{"formula": "cobalt disilicide", "sg": "No. 225", "case": "freestanding 1.88 nm thick membrane with (110) surface orientation, made, 10 atomic layers", "xc": "PBEsol on rescaled r²SCAN geometries", "DOS at EF [states/(eV atom)]": 0.378}
{"formula": "amorphous In-Zn oxide (In:Zn = 1:5)", "case": "Zn atom (bonded to 5 O; 3.91 Å from the defect) at an O vacancy (charge 0; the missing O was bonded to 4 Zn; nearest metals Zn at 1.5 Å, Zn at 1.8 Å, Zn at 2.0 Å, Zn at 2.4 Å and Zn at 3.2 Å)", "xc": "r2SCAN", "remark": "not checked against measurements; a learned potential made the glass; with the core hole its sign may differ", "initial-state ΔBE(Zn 1s) vs. the Zn mean in the defect-free film [eV]": -0.16, "initial-state chemical shift of the Zn 1s XPS binding energy from the same atom's defect-free value [eV]": 0.03}
{"formula": "the reaction SiClI3* → SiClI2* + I* on Si-terminated TaSi2(10-12)", "xc": "rev-vdW-DF2", "remark": "this method missed its lab check", "activation barrier relative to the adsorbed reactant [eV]": 0.12, "transition-state energy referenced to the vapor-phase reactant [eV]": -0.61}
{"formula": "cubic Y2O3", "sg": "Ia-3", "case": "vacancy of O next to a vacancy of O, charge -1, spin 1/2, about C2 symmetry, nucleus: O with 4 Y at 2.24 to 2.29 Å, 4.29 Å from the atom with the most spin, mean of 2 alike", "xc": "r²SCAN on HSE06 geometries", "remark": "in a test radical the isotropic part was over 25% off the all-electron value", "¹⁷O isotropic hyperfine coupling constant [MHz]": -10.1, "¹⁷O axial hyperfine parameter b with A∥ = a + 2b [MHz]": -1.98}